Calculated properties

Q: What does r2SCAN give for ScPtP (P2_1/m)?
A: The mean interband ε2 from 800 to 2500 nm is 17.

Q: What does r2SCAN shifted to the HSE06 gap give for HgPa2F9 (P6/mmm)?
A: The refractive index at 589 nm (across c) is 1.76 and the refractive index at 589 nm (along c) is 1.79.